Simulation summary

formula & space group & case & method & remark & result \\
\hline
Sr3AgPd2Zn3Ga3 & Cm & - & HSE06 & - & mean density of states in a window of roughly ±0.4 eV centred on EF 0.354 states/eV per atom \\
MnNi2SnN & P4/mmm, #123 & - & WC & - & mean density of states in a window of roughly ±0.4 eV centred on EF 0.568 states/eV per atom; spin polarization near the Fermi level 20.05 %; largest local spin magnetic moment μ_spin 2.679 Bohr magnetons \\
NiPtTe10 & C2/m, #12 & - & r2SCAN & - & mean density of states in a window of roughly ±0.4 eV centred on EF 0.381 states/eV per atom; max. Γ phonon freq. (computed cell) 211.7 1/cm; PtTe5–NiTe5 mixing energy (P2/m endmembers as reference) 1.832 meV/atom \\
Hf2ZrGa3Al6 & Fmmm, #69 & at 4 GPa & rMS-RPBEl & - & mean density of states in a window of roughly ±0.4 eV centred on EF 0.306 states/eV per atom \\
Sc3ZnAl2 & P4/mmm, #123 & - & BEEF-vdW & - & mean density of states in a window of roughly ±0.4 eV centred on EF 0.600 states/eV per atom \\
MnCoPtNi & P-1, #2 & - & WC & - & mean density of states in a window of roughly ±0.4 eV centred on EF 1.276 states/eV per atom; spin polarization near the Fermi level -18.34 %; largest local spin magnetic moment μ_spin 3.390 Bohr magnetons \\
V5Ni & P-1 & - & HSE06 & - & mean density of states in a window of roughly ±0.4 eV centred on EF 0.694 states/eV per atom \\
BaCaSr2Au8 & C2/m & - & r2SCAN & - & mean density of states in a window of roughly ±0.4 eV centred on EF 0.336 states/eV per atom; max. Γ phonon freq. (computed cell) 156.2 1/cm \\
Pd9AlIn2 & Immm, #71 & +2.4% biaxial (001) strain at constant perpendicular cell length & PBEsol & - & mean density of states in a window of roughly ±0.4 eV centred on EF 0.604 states/eV per atom; energy relative to the unstrained structure 19.41 meV/atom; half-trace of the in-plane stress tensor (compression negative) 7.915 GPa \\
YLu2Cd3 & P-3m1, #164 & - & PBEsol & - & mean density of states in a window of roughly ±0.4 eV centred on EF 0.826 states/eV per atom; YCd–LuCd mixing energy (Pm-3m endmembers as reference) -0.748 meV/atom \\
Ag4SiGeO6 & Cm & - & SCAN+rVV10 & - & mean density of states in a window of roughly ±0.4 eV centred on EF 0.249 states/eV per atom \\
Mo3Mn3Ir3Si2Ge & Imm2 & - & SOGGA & doubtful & mean density of states in a window of roughly ±0.4 eV centred on EF 0.376 states/eV per atom; spin polarization near the Fermi level 29.67 %; largest local spin magnetic moment μ_spin 2.555 Bohr magnetons \\
Mg2CdNd & Fm-3m, #225 & - & PBEsol+SOC & - & mean density of states in a window of roughly ±0.4 eV centred on EF 1.766 states/eV per atom; largest local spin magnetic moment μ_spin 3.163 Bohr magnetons; magnitude of the largest atomic orbital magnetic moment 2.621 Bohr magnetons; Mg3Nd–Cd3Nd mixing energy (Fm-3m endmembers as reference) -0.358 meV/atom \\
Rh5Zn & P4/mmm, #123 & - & r2SCAN & - & mean density of states in a window of roughly ±0.4 eV centred on EF 1.190 states/eV per atom \\
V6Mo3MnCr2 & Cmmm, #65 & +2.4% axial strain along [010] at fixed cross-section & r2SCAN+rVV10 & - & mean density of states in a window of roughly ±0.4 eV centred on EF 0.784 states/eV per atom; energy relative to the unstrained structure 7.406 meV/atom; uniaxial normal stress (compression negative) 7.321 GPa \\
GaAl2NAs2 & Cm, #8 & - & HSE06 & - & mean density of states in a window of roughly ±0.4 eV centred on EF 0.056 states/eV per atom \\
Rb2KPdCl5F & Cm & - & r2SCAN & - & mean density of states in a window of roughly ±0.4 eV centred on EF 0.289 states/eV per atom; max. Γ phonon freq. (computed cell) 454.2 1/cm; Rb2KPdF6–Rb2KPdCl6 mixing energy (I4/m endmembers as reference) -5.308 meV/atom \\
IrRu & Pmma, #51 & - & OFR2 & - & mean density of states in a window of roughly ±0.4 eV centred on EF 0.957 states/eV per atom; ΔE_mix vs. P63/mmc Ru and P63/mmc Ir -90.29 meV/atom \\
AlCu & Cmmm & - & HSE06 & - & mean density of states in a window of roughly ±0.4 eV centred on EF 0.249 states/eV per atom \\
Sc3Bi2Te & C2/m & - & BEEF-vdW & - & mean density of states in a window of roughly ±0.4 eV centred on EF 0.573 states/eV per atom \\
Ti2Ni5Pd & I4/mmm, #139 & - & PBEsol & - & mean density of states in a window of roughly ±0.4 eV centred on EF 0.798 states/eV per atom; G_Hill 106.5 GPa; Hill-averaged Young's modulus 273.9 GPa; max. Γ phonon freq. (computed cell) 297.2 1/cm; TiNi3–TiPd3 mixing energy (Pm-3m endmembers as reference) 32.85 meV/atom; isotropic Poisson ratio (VRH) 0.286 \\
BaCoIrCu & Cm, #8 & - & LDA & - & mean density of states in a window of roughly ±0.4 eV centred on EF 0.804 states/eV per atom; spin polarization near the Fermi level -26.81 %; largest local spin magnetic moment μ_spin 1.048 Bohr magnetons \\
MnPt7 & I4/mmm, #139 & - & r2SCAN-L & - & mean density of states in a window of roughly ±0.4 eV centred on EF 1.086 states/eV per atom; largest local spin magnetic moment μ_spin 4.087 Bohr magnetons \\
VHfNbC3 & P-3m1, #164 & - & LDA & - & mean density of states in a window of roughly ±0.4 eV centred on EF 0.379 states/eV per atom \\